Simulation summary

Ba$_4$Co$_2$O$_3$(PO$_4$)$_2$ in R-3m, #166
functional: r²SCAN+U
ρ$_{calc}$: 5.46 g cm⁻³

LiBiO$_2$ in P4mm, #99
functional: optB86b-vdW
ρ$_{calc}$: 7.32 g cm⁻³
E$_{hull}$ (compound itself excluded from the hull): 75 meV/atom

NiCoO$_3$ in R3, #146
functional: r²SCAN+rVV10
ρ$_{calc}$: 6.40 g cm⁻³
E$_{hull}$ (compound itself excluded from the hull): -5 meV/atom
cohesive energy per atom: 4.95 eV atom⁻¹

Mn4Au in I4/mmm
functional: r²SCAN
ρ$_{calc}$: 8.97 g cm⁻³
E$_{hull}$ (compound itself excluded from the hull): 28 meV/atom
cohesive energy per atom: 3.45 eV atom⁻¹
total density of states (TDOS) at E$_F$: 0.52 per eV per atom

inverse spinel dimagnesium titanate in Imma, #74
functional: r²SCAN+U
ρ$_{calc}$: 3.55 g cm⁻³
E$_{hull}$ (compound itself excluded from the hull): 24 meV/atom
measured: Mg2TiO4 (Fd-3m): density = 3.53 g/cm³ (298 K)

MgCoWCl$_7$ in C2/m, #12
functional: r²SCAN+U+rVV10
ρ$_{calc}$: 3.77 g cm⁻³
E$_{hull}$ (compound itself excluded from the hull): 18 meV/atom

SrIr in Pnma, #62, treated as non-magnetic
functional: r²SCAN
ρ$_{calc}$: 8.35 g cm⁻³
cohesive energy per atom: 4.79 eV atom⁻¹
total density of states (TDOS) at E$_F$: 0.40 per eV per atom

Li$_3$CrH$_4$O in Cm, #8
functional: r²SCAN
ρ$_{calc}$: 1.99 g cm⁻³
cohesive energy per atom: 3.05 eV atom⁻¹